DFT results

Rb$_2$Au$_2$PaTe$_4$ (space group C2/m, #12); r²SCAN+rVV10; E$_f$: -0.87 eV/atom
MgTiIn$_2$ (space group P4/mmm, #123); r2SCAN; ε$_2$^inter(0.5 eV): 60; ε$_2$^inter(0.75 eV): 39; ε$_2$^inter(1 eV): 31; ε$_2$^inter(1.25 eV): 28; ε$_2$^inter(1.5 eV): 29; ε$_2$^inter(2 eV): 32